Computed values

Formula; Functional; Remark; BDE_298 [kJ/mol]
gas-phase reaction ZrCl3(O2CH) → ZrCl3 + O2CH; CCSD(T)//PBE0-D3(BJ); "not checked against measurements; a large T1 diagnostic; the program warned about an electronic state"; 517.1
gas-phase reaction BCl2(O2CH) → BCl2 + O2CH; CCSD(T)//PBE0-D3(BJ); "not checked against measurements; a large T1 diagnostic; the program warned about an electronic state"; 545.3